Compound; Space group; Method; Remark; Energy of mixing from InOF and LuOF in the P21/c structure [meV/atom]
triclinic Lu3InO4F4; #1; WC; doubtful: it includes the strain energy of another functional's geometry; 12.80